First-principles data

## Mg4AsBr3Cl2 (P-62m), substitutional copper impurity at the magnesium site (next to 2 As and 3 Br), 6.25% Cu
r2SCAN meta-GGA results
remark: doubtful: the cell's symmetry or starting geometry may have kept it from a lower structure
mean distance from the doped site to its 5 nearest neighbours: 2.821 Å
change in volume per atom: 0.967 %

## Ga$_2$AlSb$_3$ (11$\bar{2}$0) surface (P3m1), 4.4 Å film
DFT-LDA results
calculated band gap: 1.14 eV

## CoGa$_3$ (100) surface (P4$_2$/mnm), 15.7 Å film
DFT-LDA results
density of states within about 0.2 eV of the Fermi level: 0.520 states/eV per atom

## GdRuPdSi2 (I-4m2)
r2SCAN meta-GGA results
remark: doubtful: it includes the strain energy of another functional's geometry
energy of formation: -0.93 eV per atom

## HfZrCSi (Pmc21)
r2SCAN meta-GGA results
density: 8.946 g/cm³
mean distance to the nearest neighbour: 2.355 Å
lattice constant a: 3.399 Å
lattice constant b: 5.033 Å
lattice constant c: 6.724 Å
mean distance from Zr to its 7 nearest neighbours: 2.612 Å

## CaCl2, (001) film, about 10 Å thick, with Ba for the outermost Ca
DFT-LDA results
electron affinity: 1.48 eV

## ScGa3N4 (Pm-3m)
DFT (PBEsol) results
volume: 10.1 Å³ per atom

## InGa$_2$N$_3$ (P6$_3$mc), $\mathrm{Mn_{Ga}}$ center (site 1 of 2), 1 in 12
DFT (PBE) results
remark: doubtful: the moment doesn't fit the electron count, so bands are partly filled on this k-mesh
net spin moment of the cell: 3.875 μB
largest spin moment on one atom: 3.022 μB

## Ge2ScSbTe5 (Cm), (010) surface, 5.9 Å film
DFT (PBE) results
ionization potential: 4.58 eV

## rock-salt TiN (Fm-3m), (110) surface, 4.5 Å film
PW91 results
density of states within about 0.2 eV of the Fermi level: 0.568 states/eV per atom

## In$_4$SbP$_3$ (P$\bar{4}$3m)
DFT-LDA results
remark: doubtful
shear modulus (Hill average): 25.03 GPa
Young's modulus (Hill average): 66.29 GPa
highest zone-centre vibration of the computed cell: 302.9 cm⁻¹
Poisson's ratio (Hill average): 0.324
Vickers hardness (empirical estimate): 3.780 GPa
longitudinal speed of sound in a polycrystal: 4.299 km/s

## Sn2GeSi (R3m), neutral Si-on-Sn antisite (next to 1 Si and 3 Sn), 28-atom cell
r2SCAN meta-GGA results
density of states within about 0.4 eV of the Fermi level: 0.160 states/eV per atom

## BaPSe$_3$ (P2$_1$/c)
vdW-DF-cx results
calculated band gap: 2.22 eV

## Al$_2$PAs (R3m)
r2SCAN meta-GGA results
lattice constant a: 3.940 Å
lattice constant c: 19.31 Å
density: 3.067 g/cm³
mean distance to the nearest neighbour: 2.392 Å
shortest distance between two atoms: 2.371 Å

## Li$_4$AgCl$_5$ (I4/mmm)
DFT (PBEsol) results
volume: 17.8 Å³ per atom

## Ge3Si (C2/m), neutral Si-on-Ge antisite (site 2 of 2), under +0.8% of biaxial strain in the (100) plane ({111} on the underlying cubic axes), 32-atom cell, Si-rich
PET-OMat-S (machine-learned potential) results
defect formation energy: 0.04 eV

## BaSrTi$_2$O$_6$ (Fm$\bar{3}$m)
DFT (PBEsol) results
volume: 12.2 Å³ per atom

## LuNi$_4$P$_2$ (001) surface (P4$_2$/mnm), 8.9 Å film
DFT (PBE) results
remark: doubtful: it includes the strain energy of another functional's geometry
surface energy: 1.82 J/m²

## HfTiN (010) surface (Pmn2$_1$), 10.4 Å film
PET-OMAD-S (machine-learned potential) results
surface energy: 2.38 J/m²

## zinc-blende AlP (110) surface (F$\bar{4}$3m), 7.8 Å film
DFT (PBE) results
electron affinity: 4.32 eV

## PaSb$_2$ (100) surface (P4/nmm), 8.6 Å film
DFT (PBEsol) results
ionization potential: 4.35 eV

## Li$_6$CdCl$_8$ (Fm$\bar{3}$m)
DFT (PBE) results
shear modulus (Hill average): 15.78 GPa
Young's modulus (Hill average): 39.85 GPa
elastic constant C11: 42.61 GPa
elastic constant C12: 20.74 GPa
elastic constant C44: 20.17 GPa
highest zone-centre vibration of the computed cell: 375.1 cm⁻¹

## zinc-blende SiGe, $\mathrm{V_{Ge}}$ (q = 0) center, 32-atom cell
HSE06 hybrid DFT results
calculated gap between filled and empty levels: 0.000 eV

## KNaTe (F$\bar{4}$3m)
DFT (PBEsol) results
highest zone-centre vibration of the computed cell: 162.6 cm⁻¹